Simulation summary

(010) monoclinic GaIn4As4Sb surface in Cm, 6.5 Å film; r²SCAN; surface energy σ: 0.56 J m-2
(110) orthorhombic AuUCsTe3 surface in Cmcm, 8.4 Å film; r²SCAN (remark: doubtful: it includes the strain energy of another functional's geometry); surface energy σ: 0.36 J m-2
(0001) trigonal ZnPt2Ge2 surface in P-3m1, 10.3 Å film; PET-OMAD-S (machine-learned potential); surface energy σ: 0.72 J m-2
(100) orthorhombic AlGa4PSb4 surface in Imm2, 8.5 Å film; rev-vdW-DF2 (remark: doubtful: it includes the strain energy of another functional's geometry); surface energy σ: 0.60 J m-2
(100) monoclinic Ni5RhTi6 surface in C2/m, 12.7 Å film; GGA-PBEsol; surface energy σ: 2.07 J m-2
(001) cubic PtSbTe surface in P213, 13.1 Å film; GGA-PBEsol; surface energy σ: 0.51 J m-2
(100) monoclinic Ag2RhF8 surface in C2/m, 9.6 Å film; HSE (remark: doubtful: it includes the strain energy of another functional's geometry); surface energy σ: 0.29 J m-2
(100) tetragonal IrSrSi surface in P4/nmm, 10.2 Å film; HSEsol (remark: doubtful: it includes the strain energy of another functional's geometry); surface energy σ: 1.28 J m-2
(110) monoclinic Pb2SeO4F2 surface in C2/c, 8.7 Å film; GGA-PBEsol; surface energy σ: 0.26 J m-2
Hf2As in P-62m, (10-10) surface, 18.7 Å film; DFT-LDA (remark: doubtful: it includes the strain energy of another functional's geometry); surface energy σ: 1.70 J m-2
(10-10) trigonal Sc2YS3 surface in P-3m1, 12.9 Å film; BEEF-vdW (remark: doubtful: it includes the strain energy of another functional's geometry); surface energy σ: 1.15 J m-2
(110) tetragonal InIr4Y5 surface in P4/mmm, 7.1 Å film; rev-vdW-DF2 (remark: doubtful: it includes the strain energy of another functional's geometry); surface energy σ: 1.43 J m-2
(001) tetragonal SnIn4Te5 surface in I4/mmm, 15.5 Å film; r²SCAN; surface energy σ: 0.22 J m-2
(110) tetragonal Ta8Ti surface in I4/mmm, 13.9 Å film; SOGGA (remark: doubtful: it includes the strain energy of another functional's geometry); surface energy σ: 2.71 J m-2
(001) orthorhombic Ni3V surface in Pmmn, 8.7 Å film; PET-OMat-S (machine-learned potential); surface energy σ: 2.32 J m-2
Fe5Co6Al in Immm, (001) surface, 17.9 Å film; PET-OMat-S (machine-learned potential); surface energy σ: 2.43 J m-2